Crystal  Symmetry  Case  Theory  Remark  γ_surf [J m-2]
Pb2CdSeTe2(11-20) slab  P3m1  10.9 Å thick film  WC  doubtful: it includes the strain energy of another functional's geometry  0.37